We ran G0W0@ωB97X-D3(BJ)//ωB97X-D3(BJ) on gaseous SiF3(iPr-amd) (name: (N,N'-diisopropylacetamidinato)trifluorosilane) (remark: not checked against measurements) and found that its binding energy of occupied level 32 counted down from the HOMO, degenerate levels counted once is 30.5 eV, its binding energy of occupied level 33 counted down from the HOMO, degenerate levels counted once is 35.8 eV and its binding energy of occupied level 34 counted down from the HOMO, degenerate levels counted once is 36.8 eV.